{"compound": "Cu2MgSiSe2S2", "space_group": "No. 5", "method": "DFT (r2SCAN)", "Vzz(Cu) [×10²¹ V/m²]": -1.52, "ηQ(Cu)": 0.54, "abs(CQ) for Cu [MHz]": 8.09, "highest Cu NQR frequency [MHz]": 4.23, "Vzz(Mg) [×10²¹ V/m²]": 1.25, "ηQ(Mg)": 0.06}
{"compound": "Nd4Ge3S12", "space_group": "No. 161", "method": "DFT (r2SCAN)", "Vzz(Ge) [×10²¹ V/m²]": 4.88, "ηQ(Ge)": 0.72, "abs(CQ) for Ge [MHz]": 23.1, "highest Ge NQR frequency [MHz]": 3.69}